dissociation of adsorbed CFC(O)O into adsorbed CC(O)O and F on Rh(211) / RPBE//rev-vdW-DF2 (remark: not checked against measurements) / reaction energy (each species adsorbed separately) -1.23 eV
SiO* → O* + Si* on Si-terminated tetragonal WSi2(112) / rev-vdW-DF2 (remark: not checked against measurements; the surface itself rearranges) / reaction energy (each species adsorbed separately) 0.03 eV